sphalerite-structure AlN:(Ga,La) with 4.17 at.% Ga and 4.17 at.% La relative to all cations, no applied stress, one SQS realization with cell contents Al44Ga2La2N48 / r2SCAN+rVV10 / mean Bader charge of Al 2.49 e / mean Bader charge of La 1.79 e / mean Bader charge of Ga 1.62 e / mean Bader charge of N -2.42 e
gas-phase reaction MoOCl4 + PH3 → MoO(PH2)Cl3 + HCl / CCSD(T)//ωB97X-D3(BJ) (remark: the same calculation in ωB97M-V missed its lab check on transition metals' reaction enthalpies) / reaction enthalpy at 298 K 22.9 kJ/mol
F-43m ZnSe host with copper incorporated at 3.12% of the zinc lattice positions (6.9×10²⁰ cm⁻³), regularly spaced neutral dopants, constrained to the pristine r2SCAN cell, no SO coupling / r2SCAN (remark: not checked against measurements; its carriers are neither clearly free nor bound; the valence band edge is ill-defined) / mean energy of the majority-spin Cu d level in the valence band (above the valence band edge) -0.21 eV / bottom of the majority-spin Cu d level in the valence band (above the valence band edge) -0.52 eV / top of the majority-spin Cu d level in the valence band (above the valence band edge) -0.06 eV / filling of the majority-spin Cu d level in the valence band 100 % / share on Cu of the majority-spin Cu d level in the valence band 33 %
Si(001)-(2×1) slab with the remaining surface sites passivated by hydrogen, band of the Ge-Si stretch of SiH3 bonded to Ge (one mode per cell) at the reacting site after the step Si2H6(g) → SiH3* + SiH3* (at neighbouring atoms of two dimers in one row (bare Si and bare Ge)), cell area 2.4 nm² / PBEsol (remark: not checked against measurements; the product may have lower forms; less sure, as it couples to atoms that were held) / infrared intensity (per cell, field normal to the surface) 0.0 km/mol
hydroxylated (101) face of α-cristobalite SiO2 with 4.9 OH nm⁻² present as single silanols, band of the bend of OH bonded to two Hf (mixed with the motion of the slab's own bonds; the higher in wavenumber of 2 such; one mode per cell) at the reacting site after the step Hf-O-H* + Hf(NMe2)4 → Hf-O-Hf(NMe2)3* + HNMe2 (earlier: HfCl4 binds at O-H and loses Cl as HCl, then H2O replaces the grafted group's Cl with OH, releasing HCl (three times)), cell area 1.6 nm² / r2SCAN+rVV10 (remark: not checked against measurements; the product may have lower forms; less sure, as it couples to atoms that were held) / infrared intensity (per cell, field normal to the surface) 0.9 km/mol
CO2* on Mo3Si(110) (Si-terminated) with 17.0 O per nm² pre-adsorbed, surface cell area 1.35 nm² / rev-vdW-DF2 (remark: the surface itself rearranges; the layer rearranges into a lower form than its reference; an adsorbed state may be short-lived; the layer has a lower arrangement that the search missed; the search may have missed a lower arrangement of the layer; may include a further rebuilding of the surface) / net Bader charge on the adsorbate -0.01 e / work function change on adsorption -0.06 eV / highest harmonic wavenumber of the adsorbate 2338 cm-1
the reaction SiHF2* → SiHF* + F* on Si-terminated ZrSi2(021) (axes c < a < b) / harmonic transition-state theory on RPBE//rev-vdW-DF2 / log10 of the forward rate constant in s⁻¹ (200 °C) 0.6 / log10 of the forward rate constant in s⁻¹ (300 °C) 2.6 / log10 of the forward rate constant in s⁻¹ (400 °C) 4.1 / log10 of the backward rate constant in s⁻¹ (300 °C, per site at unit coverages) 2.3
m-hafnium oxide, Y_Hf-F_O, most stable geometry for each charge state / HSE06 (remark: the supercell may bias an open shell's anisotropy; not checked against measurements) / slope of the formation energy with tensile biaxial strain in the (001) plane (charge +1, Fermi level at the valence band top) -107 meV/% / slope of the formation energy with tensile strain under uniaxial stress along [100] (charge +1, Fermi level at the valence band top) -29 meV/%
wurtzite aluminum nitride [No. 186], Zn_Al-Ga_Al, charge +1, spin 1, about Cs symmetry, nucleus: N with 3 Al at 1.87 to 1.91 Å and 1 Zn at 1.93 Å, 3.27 Å from the atom with the most spin, mean of 2 alike / r2SCAN on HSE06 geometries (remark: in a test radical the isotropic part was over 25% off the all-electron value) / isotropic ¹⁴N hyperfine coupling a 4.13 MHz / axial ¹⁴N hyperfine coupling b (A∥ = a + 2b) 3.34 MHz
Hf-doped wurtzite AlN with Hf on 6.25% of cation sites and charge-compensating vacancies on 2.08% of cation sites, ε = -1% (biaxial), (0001) film, Al44Hf3N48 SQS supercell, collective wurtzite-to-wurtzite inversion via the layered-hexagonal geometry / HSE06 on r2SCAN+rVV10 geometries (remark: not checked against measurements) / switching barrier 421.0 meV per formula unit
zinc blende indium phosphide, vanadium substituting for In, neutral defect with 2 unpaired electrons / r2SCAN + T-matrix (remark: not checked against measurements; leaves out scattering by the defect's spin or reorientation) / lowest resonant phonon-scattering frequency (sharp or broad, from the scattering phase shifts) 2.9 THz
the reaction Ti(N(CH3)2)2Cl2* → Ti(CH3NCH2)(N(CH3)2)Cl2* + H* on Al-terminated γ-TiAl(110) precovered with 6.6 H per nm², 1.37 nm² cell / r2SCAN+rVV10//rev-vdW-DF2 (remark: the same calculation in rev-vdW-DF2 missed its lab check on clean surfaces' barriers; the energy of spin polarization is rev-vdW-DF2's; the layer rearranges into a lower form than its reference; the layer has a lower arrangement that the search missed; counts from the reactant's rearranged layer; the top may be too high, as its layer is in a higher form than the reactant's; the slab's lower magnetic state isn't used) / activation barrier from the adsorbed reactant 1.88 eV
amorphous In-Ga-Zn-O (In:Ga:Zn = 2:1:3), Zn atom (bonded to 4 O at 1.91 to 2.17 Å), defect-free, melt-quenched sample 5 / HSE06 on r2SCAN geometries (remark: such values missed their lab check; a learned potential made the glass) / quadrupole coupling C_Q of ⁶⁷Zn -28.5 MHz
gas-phase reaction WOF4 + H2O2 → WO(OOH)F3 + HF / transition-state theory with Eckart tunneling on CCSD(T)//ωB97X-D3(BJ) (remark: the same calculation in ωB97M-V missed its lab check on rates; its basis overbinds saddles with such heavy atoms, so the barrier is probably too low) / log10 of the rate constant in cm³ molecule⁻¹ s⁻¹ (100 °C, high-pressure limit) -18.0 / log10 of the rate constant in cm³ molecule⁻¹ s⁻¹ (200 °C, high-pressure limit) -17.1 / log10 of the rate constant in cm³ molecule⁻¹ s⁻¹ (300 °C, high-pressure limit) -16.5 / log10 of the rate constant in cm³ molecule⁻¹ s⁻¹ (400 °C, high-pressure limit) -16.1
one F atom replacing one O atom in amorphous Ga-Zn oxide (Ga:Zn atomic ratio 1:1), O site originally coordinated by two Ga at 1.86 and 1.87 Å and one Zn at 1.93 Å / r2SCAN (remark: a learned potential made the glass; not checked against measurements; one site in one model) / Fermi level, counted upwards from the conduction band minimum, at which the ion takes two electrons and parts into a neutral O vacancy and a distant ion (charge +1) -0.02 eV
adsorbate-free Pt(111), O atom (in C5MoO5; bonded to C; O-C 1.13 Å) of reacted Mo(CO)6 (split into C5MoO5 (on Pt) and CO (on Pt)), adsorption density 0.94 nm⁻² / r2SCAN ΔSCF on r2SCAN+rVV10 geometries (remark: its lab check passed, but had no case like this; other products may be lower; a charge-transfer final state, so the main line may lie higher) / core-level O 1s binding energy (from the Fermi level, calibrated to one measured line) 532.63 eV